First-principles data

crystal, space group, functional, E_f [eV per atom]
LaPrZr2O7, Imma, DFT-r2SCAN, -3.76
KTlS4, P1, r²SCAN+rVV10, -0.48
Nb-Cr-Ru compound Nb2Cr3Ru, P6_3/mmc, DFT-r2SCAN, 0.04
Hf-Ta-Ru compound HfTa2Ru3, P4/mmm, DFT-r2SCAN, -0.51
calcium gold silicide Ca3Au2Si3, Cmcm, DFT-r2SCAN, -0.69
PdSnSe2, Pmn21, DFT-r2SCAN, -0.41
cesium rubidium magnesium bromide Cs2RbMgBr5, Immm, r²SCAN+rVV10, -1.91
ordered TiGa0.25Al0.75, Pmmm, DFT-r2SCAN, -0.47
TbMoO4Br, P-1, DFT-r2SCAN, -2.65
TiCr6P4, P-6m2, DFT-r2SCAN, -0.53
Rb2SeF6, P-3m1, DFT-r2SCAN, -2.39
Sc-Rh-Pt-Au compound Sc4Rh2PtAu, R-3m, DFT-r2SCAN, -1.04
lanthanum iridium antimonide La2Ir3Sb4, Pnma, DFT-r2SCAN, -0.86
Mg-In-Ga compound Mg7InGa5, Imm2, DFT-r2SCAN, -0.06
LaAgTa2O7, I-4m2, DFT-r2SCAN, -2.88
cesium cerium copper sulfide CsCe2CuS4, Cmcm, r²SCAN+rVV10, -1.91
ordered Ba2AsBr0.75Cl0.25, R-3m, r²SCAN+rVV10, -1.93
Ta5Ga2As, Fmmm, DFT-r2SCAN, -0.39
C5H7I3N2, P-1, r²SCAN+rVV10, -0.14
lithium titanium tin oxide Li4TiSnO6, C2, DFT-r2SCAN, -2.44
ordered Ba0.25Sr1.75CuCoO6, Cm, r²SCAN+U, -1.73
lanthanum platinum antimonide LaPt2Sb2, P4/nmm, DFT-r2SCAN, -0.98
hafnium ruthenium antimonide Hf5Ru6Sb, Immm, DFT-r2SCAN, -0.75
cesium silver ruthenium bromide CsAg2RuBr8, P-1, r²SCAN+rVV10, -0.61